Calculations on an In atom (bonded to 5 O; 3.52 Å from the defect) at an O vacancy (charge 0; the missing O was bonded to 2 In and 1 Ga; nearest metals In at 1.5 Å, Ga at 1.9 Å, Zn at 3.0 Å, In at 3.1 Å and Ga at 3.4 Å) in amorphous InGaZnO4 of low density (4.75 g/cm³) with HSE06 on r²SCAN geometries (remark: such values missed their lab check, which had only other elements; a learned potential made the glass; includes a lasting rearrangement of the glass) yield a quadrupole coupling C_Q of ¹¹⁵In of -271 MHz.
Calculations on the complex-formation step [Ag(H<sub>2</sub>O)<sub>4</sub>]⁺ + NO<sub>3</sub>⁻ → [Ag(NO<sub>3</sub>)(H<sub>2</sub>O)<sub>3</sub>] + H<sub>2</sub>O in aqueous medium (ligand, in any protonation state: nitrate) with PBE0-D3(BJ)/SMD//B3LYP-D4 with 12 explicit outer waters (remark: the same calculation in ωB97M-V/SMD missed its lab check; the method's mean absolute error on like measurements is 2.2 log units) yield a log10 of the binding constant at 25 °C of -0.2.